Task: estimate the TASK result for a S$_\text{O}$ center (next to 2 B) in okayamalite (Ca$_2$B$_2$SiO$_7$) (1-in-28 replacement).
Answer: theoretical largest gap near E$_F$ 6.806 eV and theoretical occupied-unoccupied gap 6.806 eV

Q: What does HSE06 give for Al$_4$NiSc in #11?
A: The D(E) averaged from about 0.4 eV below to about 0.4 eV above E$_F$ is 0.252 states/eV per atom.